Computed values

| compound | symmetry | method | remark | total magnetic moment per atom [Bohr magnetons per atom] |
|---|---|---|---|---|
| Ag3CuS2 | I4_1/a, no. 88 | HSE06 hybrid DFT | - | 0.0 |
| Ba5Ag2Au2 | Cmce, no. 64 | r2SCAN meta-GGA | - | 0.0 |
| Zn2GeON2 | P6_3mc, no. 186 | r2SCAN meta-GGA | - | 0.0 |
| Ba4SnS5 | I4, no. 79 | r2SCAN+rVV10 | - | 0.0 |
| HfZrZn2 | Fm-3m | r2SCAN meta-GGA | - | 0.0 |
| CaW5B18 | P3m1, no. 156 | r2SCAN meta-GGA | - | 0.0 |
| In2SiS | I-42d | HSE06+D3 | - | 0.0 |
| HfZr3O | Pm-3m, no. 221 | r2SCAN meta-GGA | - | 0.0 |
| Gd4Si2O7Se3 | I4_1/amd, no. 141 | r2SCAN meta-GGA | the magnetic order is undecided | 0.0 |
| YCuTe2 | P3m1 | r2SCAN meta-GGA | - | 0.0 |
| YTi7Si8O28 | P1, no. 1 | r2SCAN+U | - | 0.1 |
| BeTe (beryllium telluride) | P4/nmm, no. 129 | r2SCAN+rVV10 | - | 0.0 |
| YNiGa3 | Pnma, no. 62 | r2SCAN meta-GGA | - | 0.0 |
| In2BiP | I-42d, no. 122 | HSE06+D3 | - | 0.0 |
| K2CuNbSe4 | Fddd, no. 70 | r2SCAN+rVV10 | - | 0.0 |
| BaGa2SiS6 | P1 | HSE06+D3 | - | 0.0 |
| AlS (aluminum monosulfide) | Pnnm, no. 58 | r2SCAN meta-GGA | - | 0.0 |
| MnSc7V8O32 | P1 | r2SCANh | the magnetic order is undecided | 0.1 |
| Bi6TeO12 | R-3, no. 148 | r2SCANh | - | 0.0 |
| Ta2Co | I4/mcm | r2SCAN+rVV10 | - | 0.0 |
| PbMg8Cd7Se8S8 | Cm, no. 8 | HSEsol | - | 0.0 |
| Sc2CS | R-3m | r2SCAN meta-GGA | - | 0.0 |
| ordered Zr0.5Ti0.5Te2 | P2/m, no. 10 | optB86b-vdW | - | 0.0 |
| AgTe5 | Cmcm, no. 63 | r2SCAN+D4 | - | 0.0 |
| Y4AlSe3 | Pm-3m | r2SCAN meta-GGA | - | 0.0 |
| ordered Zr0.125Ti1.875SnO6 | C2, no. 5 | r2SCANh | - | 0.0 |
| Al2SiTe | I-42d, no. 122 | HSE06+D3 | - | 0.0 |
| normal spinel cobalt gallate | - | r2SCAN+U | - | 0.0 |
| La5Ge3N | Pnma, no. 62 | r2SCAN+rVV10 | - | 0.0 |
| ordered GaPTe0.125Se3.875 | P1, no. 1 | optB86b-vdW | - | 0.0 |
| paralstonite Ba0.5Ca0.5CO3 | - | r2SCAN+rVV10 | - | 0.0 |
| olivine-type Ca2SiSe4 | - | r2SCAN+rVV10 | - | 0.0 |